Within DFT-r2SCAN, Ag2Te2Se (space group C2/m, #12) is found to have a density of states N(E) averaged over approximately E_F ± 0.2 eV of 0.518 states/eV per atom.
Within OFR2, an isolated sheet of WNb3Se8 (space group Cm, #8) (1 monolayer) is found to have a density of states N(E) averaged over approximately E_F ± 0.2 eV of 0.547 states/eV per atom.
Within DFT-HSE06, the (100) surface of Mo2Sb3 (space group C2/m) (5.9 Å film) is found to have a density of states N(E) averaged over approximately E_F ± 0.2 eV of 0.287 states/eV per atom.
Cu5Pd6V(010) surface (space group Cmmm, #65) (17.5-Å-thick slab) was studied in HSE12s, where its density of states N(E) averaged over approximately E_F ± 0.2 eV equals 0.258 states/eV per atom.
Within DFT-HSE06, the (100) surface of BaAg3Sn (space group I4mm) (5.0 Å film) is found to have a density of states N(E) averaged over approximately E_F ± 0.2 eV of 0.435 states/eV per atom.
OsThSi3(100) surface (space group I4mm, #107) (10.5-Å-thick slab) was studied in DFT-PBEsol, where its density of states N(E) averaged over approximately E_F ± 0.2 eV equals 0.421 states/eV per atom.
InPtRh2(100) surface (space group I4/mmm, #139) (4.0-Å-thick slab) was studied in DFT-HSE06, where its density of states N(E) averaged over approximately E_F ± 0.2 eV equals 0.919 states/eV per atom.
Within DFT-HSE06, the (100) surface of TiPd2Sn (space group I4/mmm) (4.3 Å film) is found to have a density of states N(E) averaged over approximately E_F ± 0.2 eV of 0.436 states/eV per atom.
Within DFT-HSE06, Ga2Ni2Ba(100) surface (space group I4/mmm, #139) (6.2-Å-thick slab) is found to have a density of states N(E) averaged over approximately E_F ± 0.2 eV of 0.555 states/eV per atom.
Within DFT-PBEsol, Ba4TeI4 (space group C2/m, #12) is found to have a density of states N(E) averaged over approximately E_F ± 0.2 eV of 0.420 states/eV per atom, an isotropic shear modulus μ (Hill approximation) of 8.34 GPa, a modulus of elasticity (Hill average) of 21.02 GPa, a ν (Hill average) of 0.261, a longitudinal sound velocity v_l (polycrystalline) of 2.277 km s⁻¹ and a shear sound speed (polycrystalline) of 1.295 km s⁻¹.
Nb5Ta4Hf(101) surface (space group P4/mmm, #123) (12.9-Å-thick slab) was studied in DFT-PBEsol, where its density of states N(E) averaged over approximately E_F ± 0.2 eV equals 1.204 states/eV per atom.
Within DFT-HSE06, Ni4La2P3 (space group I-4m2, #119) is found to have a density of states N(E) averaged over approximately E_F ± 0.2 eV of 0.193 states/eV per atom.